DFT results

With HSE06+SOC, we obtain for p-type conduction in Rb$_{3}$IO$_{5}$ [Cmcm, No. 63] (remark: The holes are so heavy that they may hop rather than move in bands, which the calculation assumes) a Seebeck coefficient at 300 K (doping 1e+18 per cm³) of 762 μV/K, a Seebeck coefficient at 300 K (doping 1e+19 per cm³) of 564 μV/K, a Seebeck coefficient at 300 K (doping 1e+20 per cm³) of 366 μV/K and a Seebeck coefficient at 300 K (doping 1e+21 per cm³) of 174 μV/K.
Calculations on AgZn$_{3}$GaS$_{5}$ [P1, No. 1] with r²SCAN yield a volume of 20 Å³/atom.